DFT results

| compound | system | method | remark | result |
|---|---|---|---|---|
| AbA-BcB-CaC-AbA stacked 4-layer MoSe<sub>2</sub> | atomic planes listed from the bottom, A/B/C for anions and a/b/c for cations | r²SCAN+rVV10 | not checked against measurements | calculated band gap 1.12 eV |
| Ti-substituted Pca2₁ HfO<sub>2</sub>, 6.25% of cation sites | (111) layer under equibiaxial strain of +3%, one Hf<sub>30</sub>Ti<sub>2</sub>O<sub>64</sub> special quasi-random cell, domain-wall-free polarization reversal through the tetragonal phase | HSE06 on r²SCAN+rVV10 geometries | - | calculated band gap (at the transition state) 4.78 eV |
| 3L-WSe<sub>2</sub> with AbA/CaC/AbA stacking order | atomic planes listed from the bottom, A/B/C for anions and a/b/c for cations | HSE06 on r²SCAN+rVV10 geometries | not checked against measurements | calculated band gap 1.77 eV |
| tetragonal (P42/nmc) Hf<sub>0.5</sub>Zr<sub>0.5</sub>O<sub>2</sub>:Gd with Gd at a cation-site fraction of 6.25% and compensating V_O at an O-site fraction of 1.56% | polar-phase (111) in-plane lattice, ε<sub>∥</sub> = +1%, this phase in its lowest-energy epitaxial orientation, single quasirandom Hf<sub>15</sub>Zr<sub>15</sub>Gd<sub>2</sub>O<sub>63</sub> supercell | HSE06 on r²SCAN+rVV10 geometries | not checked against measurements; the tetragonal cell is distorted, and is tetragonal only on average; 4f levels left out | calculated band gap (counting any defect levels) 5.69 eV |
| 0°-aligned BN/BN bilayer (bottom layer Ab, top layer Bc) | atomic planes listed from the bottom, A/B/C for anions and a/b/c for cations | DFT-LDA | not checked against measurements | calculated band gap 4.33 eV |
| Al,Ce-codoped t-HfO<sub>2</sub> (P42/nmc) with 6.25% Al and 3.12% Ce on the cation sublattice and 1.56% of O sites vacant for charge compensation | unstressed, disorder represented by a single Hf<sub>29</sub>Al<sub>2</sub>CeO<sub>63</sub> quasirandom cell | HSE | not checked against measurements; the tetragonal cell is distorted, and is tetragonal only on average | calculated band gap (counting any defect levels) 4.14 eV |
| polar orthorhombic (Pca21) ZrO2 with Te on 12.5% of the cation sites | stress-free, one quasi-random Zr28Te4O64 cell | HSE | not checked against measurements | calculated band gap (counting any defect levels) 4.22 eV |
| wurtzite AlN with 8.33% In on the cation sublattice, the In atoms occupying only every other basal plane | relaxed lattice, Al<sub>44</sub>In<sub>4</sub>N<sub>48</sub> simulation cell | r²SCAN+rVV10 | the same calculation in HSE06 missed its lab check | calculated band gap (counting any defect levels) 3.94 eV |
| ZrO<sub>2</sub> (polar orthorhombic Pca2₁) doped with Gd on 6.25% of the cation sublattice and charge-balanced by vacancies on 1.56% of O sites | (001) film, 0% biaxial strain, Zr<sub>30</sub>Gd<sub>2</sub>O<sub>63</sub> SQS cell, homogeneous polarization switching via Pbcm with O crossing the cation planes | HSE06 on r²SCAN+rVV10 geometries | 4f levels left out | calculated band gap (at the transition state) 4.63 eV |
| Ge-substituted Pca2₁ ZrO<sub>2</sub>, 6.25% of cation sites | (001) layer under equibiaxial strain of -1%, one Zr<sub>30</sub>Ge<sub>2</sub>O<sub>64</sub> special quasi-random cell, domain-wall-free polarization reversal through the tetragonal phase | HSE06 on r²SCAN+rVV10 geometries | - | calculated band gap (at the transition state) 5.61 eV |
| Al–Gd co-doped polar o-phase HfO<sub>2</sub> (Pca2_1) with Al on 3.12% and Gd on 3.12% of cation sites, compensated by vacancies on 1.56% of O sites | unstressed, a single quasi-random Hf<sub>30</sub>AlGdO<sub>63</sub> supercell, uniform P reversal in which polar and spacer layers trade places | HSE06 on r²SCAN+rVV10 geometries | another path to the same state is lower; 4f levels left out | calculated band gap (at the transition state) 5.48 eV |
| perovskite SrTiO3 with 1 In for Ti and 1 Ta for Ti in 8 formula units | lowest arrangement found, stress-free, space group P1 | DD-PBE0 on r²SCAN+rVV10 geometries | not checked against measurements; functionals give different space groups | calculated band gap 3.60 eV |